Computed values

| Compound | Space group | Functional | Density ρ [g/cm^3] | Mean NN distance [Å] | Lattice parameter along the a axis [Å] | Average distance from the Zn site to its 12 nearest neighbors [Å] |
|---|---|---|---|---|---|---|
| ZnV3 | Pm-3n | GGA-PBEsol | 6.971 | 2.420 | 4.702 | 2.628 |